Calculated properties

Q: What does DFT (r2SCAN) give for Pb₃ZrTi₂O₉ (Pmm2, no. 25)?
A: The D_calc is 7.76 g/cm³, the decomposition energy ΔE_d (compound minus competing phases) is 22 meV atom⁻¹ and the atomisation energy per atom is 5.84 eV atom⁻¹.

Q: What does DFT (r2SCAN) give for monoclinic BaBiO3 (C2/m)?
A: The D_calc is 7.90 g/cm³, the decomposition energy ΔE_d (compound minus competing phases) is -21 meV atom⁻¹ and the atomisation energy per atom is 4.56 eV atom⁻¹.
In the lab, BaBiO3 (orthorhombic) shows a density of 7.88 g/cm³.

Task: estimate the r2SCAN+rVV10 result for YPd (Cmcm, no. 63).
Answer: D_calc 7.37 g/cm³, decomposition energy ΔE_d (compound minus competing phases) -60 meV atom⁻¹, atomisation energy per atom 5.30 eV atom⁻¹ and electronic density of states at the Fermi level N(E_F) 0.64 per eV per atom

Q: What does DFT (r2SCAN) give for Cs₂CdBr₄ (Pnma, no. 62)?
A: The D_calc is 3.96 g/cm³, the decomposition energy ΔE_d (compound minus competing phases) is 6 meV atom⁻¹ and the atomisation energy per atom is 2.75 eV atom⁻¹.

Q: What does DFT (r2SCAN) give for LaNiN₃ (C2/m, no. 12)?
A: The D_calc is 4.98 g/cm³ and the atomisation energy per atom is 5.17 eV atom⁻¹.

Task: estimate the r2SCAN+rVV10 result for SrNi₃B (Imma, no. 74).
Answer: D_calc 6.30 g/cm³, decomposition energy ΔE_d (compound minus competing phases) 32 meV atom⁻¹, atomisation energy per atom 4.79 eV atom⁻¹ and electronic density of states at the Fermi level N(E_F) 0.38 per eV per atom

Q: What does r2SCAN+rVV10 give for Sn6GeO8 (F-43m)?
A: The D_calc is 5.32 g/cm³, the decomposition energy ΔE_d (compound minus competing phases) is 74 meV atom⁻¹ and the atomisation energy per atom is 4.66 eV atom⁻¹.

Q: What does DFT (PBEsol) give for Zr₂TiN₃ (Immm, no. 71)?
A: The D_calc is 6.83 g/cm³, the decomposition energy ΔE_d (compound minus competing phases) is 56 meV atom⁻¹ and the electronic density of states at the Fermi level N(E_F) is 0.37 per eV per atom.

Task: estimate the r2SCAN+rVV10 result for TbBi₃Se₆ (P2₁/m, no. 11).
Answer: D_calc 7.39 g/cm³ and decomposition energy ΔE_d (compound minus competing phases) 21 meV atom⁻¹

Q: What does optB86b-vdW give for YAl₁₆Sb₁₅O₄₈ (R3, no. 146)?
A: The D_calc is 4.65 g/cm³ and the decomposition energy ΔE_d (compound minus competing phases) is 46 meV atom⁻¹.

Task: estimate the r2SCAN+rVV10 result for LaInO (P4/nmm).
Answer: D_calc 6.11 g/cm³, atomisation energy per atom 5.49 eV atom⁻¹ and electronic density of states at the Fermi level N(E_F) 0.452 per eV per atom

Task: estimate the DFT (r2SCAN) result for NaCaPt2Ge (Cc).
Answer: D_calc 8.56 g/cm³, decomposition energy ΔE_d (compound minus competing phases) -20 meV atom⁻¹, atomisation energy per atom 4.48 eV atom⁻¹ and electronic density of states at the Fermi level N(E_F) 0.22 per eV per atom

Task: estimate the r2SCAN+rVV10 result for Ti₅CN₄ (R3̄m, no. 166).
Answer: D_calc 5.34 g/cm³, decomposition energy ΔE_d (compound minus competing phases) 11 meV atom⁻¹, atomisation energy per atom 6.98 eV atom⁻¹ and electronic density of states at the Fermi level N(E_F) 0.39 per eV per atom

Task: estimate the r2SCAN+rVV10 result for Cs₄Ge₃I₁₀ (I4/mmm, no. 139).
Answer: D_calc 4.60 g/cm³, decomposition energy ΔE_d (compound minus competing phases) 8 meV atom⁻¹ and atomisation energy per atom 2.78 eV atom⁻¹

Task: estimate the r2SCAN+rVV10 result for LaRuSb₂ (P4/nmm, no. 129).
Answer: D_calc 8.02 g/cm³, decomposition energy ΔE_d (compound minus competing phases) 63 meV atom⁻¹, atomisation energy per atom 4.94 eV atom⁻¹ and electronic density of states at the Fermi level N(E_F) 0.43 per eV per atom

Q: What does r2SCAN+U give for CrOF₃ (P4₁, no. 76)?
A: The D_calc is 3.53 g/cm³ and the decomposition energy ΔE_d (compound minus competing phases) is 165 meV atom⁻¹.

Q: What does DFT (r2SCAN) give for YZr3N4 (R-3m)?
A: The D_calc is 6.91 g/cm³, the decomposition energy ΔE_d (compound minus competing phases) is 13 meV atom⁻¹ and the electronic density of states at the Fermi level N(E_F) is 0.29 per eV per atom.

Task: estimate the DFT (PBEsol) result for WFeP (Pnma, no. 62).
Answer: D_calc 12.69 g/cm³, decomposition energy ΔE_d (compound minus competing phases) -66 meV atom⁻¹ and electronic density of states at the Fermi level N(E_F) 0.73 per eV per atom

Q: What does r2SCAN+rVV10 give for Be2GeSiAs4 (I-4)?
A: The D_calc is 4.53 g/cm³, the decomposition energy ΔE_d (compound minus competing phases) is 0 meV atom⁻¹ and the atomisation energy per atom is 3.88 eV atom⁻¹.

Q: What does r2SCAN+rVV10 give for ordered Mg₀.₅Cd₀.₅Te₀.₇₅Se₀.₂₅ (C2, no. 5)?
A: The D_calc is 4.73 g/cm³, the decomposition energy ΔE_d (compound minus competing phases) is 41 meV atom⁻¹ and the atomisation energy per atom is 2.89 eV atom⁻¹.

Q: What does r2SCANh give for Sr16Ge15SiO48 (Fm-3m)?
A: The D_calc is 6.31 g/cm³ and the decomposition energy ΔE_d (compound minus competing phases) is 94 meV atom⁻¹.

Task: estimate the r2SCAN+rVV10 result for TlHoTe₂ (R3̄m, no. 166).
Answer: D_calc 7.66 g/cm³ and decomposition energy ΔE_d (compound minus competing phases) -53 meV atom⁻¹
In the lab, TlHoTe2 (R-3m) shows a density of 7.48 g/cm³ (α-NaFeO2 type, X-ray density).

Task: estimate the r2SCAN+rVV10 result for orthorhombic SiS₂.
Answer: D_calc 2.10 g/cm³, decomposition energy ΔE_d (compound minus competing phases) 7 meV atom⁻¹ and atomisation energy per atom 4.40 eV atom⁻¹
Measurements on SiS2 (Ibam) find a density of 2.02 g/cm³ (orthorhombic) and a cohesive energy of 4.21 eV per atom (heats of formation).

Q: What does DFT (r2SCAN) give for HfZn3 (P63/mmc)?
A: The D_calc is 9.94 g/cm³, the decomposition energy ΔE_d (compound minus competing phases) is 8 meV atom⁻¹, the atomisation energy per atom is 2.93 eV atom⁻¹ and the electronic density of states at the Fermi level N(E_F) is 0.45 per eV per atom.

Q: What does r2SCAN+rVV10 give for KBiP₂S₆ (P2₁, no. 4)?
A: The D_calc is 3.49 g/cm³, the decomposition energy ΔE_d (compound minus competing phases) is -24 meV atom⁻¹ and the atomisation energy per atom is 3.54 eV atom⁻¹.

Q: What does DFT (r2SCAN) give for FeCo4Al (C2/m)?
A: The D_calc is 7.74 g/cm³, the decomposition energy ΔE_d (compound minus competing phases) is 57 meV atom⁻¹, the atomisation energy per atom is 4.72 eV atom⁻¹ and the electronic density of states at the Fermi level N(E_F) is 0.73 per eV per atom.

Q: What does DFT (r2SCAN) give for CaRu (Pm3̄m, no. 221) (no spin)?
A: The D_calc is 6.01 g/cm³, the atomisation energy per atom is 3.56 eV atom⁻¹ and the electronic density of states at the Fermi level N(E_F) is 1.697 per eV per atom.

Q: What does DFT (r2SCAN) give for TiVMo₂ (Fm3̄m, no. 225)?
A: The D_calc is 8.09 g/cm³, the decomposition energy ΔE_d (compound minus competing phases) is 69 meV atom⁻¹, the atomisation energy per atom is 5.21 eV atom⁻¹ and the electronic density of states at the Fermi level N(E_F) is 1.22 per eV per atom.

Q: What does DFT (r2SCAN) give for HoTaN₂ (R3̄m, no. 166)?
A: The D_calc is 12.94 g/cm³ and the electronic density of states at the Fermi level N(E_F) is 0.315 per eV per atom.

Q: What does DFT (r2SCAN) give for SnMo6S8 (R-3)?
A: The D_calc is 5.57 g/cm³, the decomposition energy ΔE_d (compound minus competing phases) is 28 meV atom⁻¹, the atomisation energy per atom is 4.78 eV atom⁻¹ and the electronic density of states at the Fermi level N(E_F) is 0.70 per eV per atom.

Q: What does DFT (r2SCAN) give for HeCa3Al2O6 (I4/mmm)?
A: The D_calc is 3.54 g/cm³, the decomposition energy ΔE_d (compound minus competing phases) is 119 meV atom⁻¹ and the atomisation energy per atom is 5.44 eV atom⁻¹.

Task: estimate the DFT (r2SCAN) result for Cu (no spin).
Answer: D_calc 9.23 g/cm³, atomisation energy per atom 3.89 eV atom⁻¹ and electronic density of states at the Fermi level N(E_F) 0.285 per eV per atom
Experimentally, Cu (Fm-3m) has a cohesive energy of 339 kJ/mol, or 3.51 eV per atom (heat of atomization). Experimentally, Cu (cubic, Fm-3m) has a density of 8.93 g/cm³ (298 K).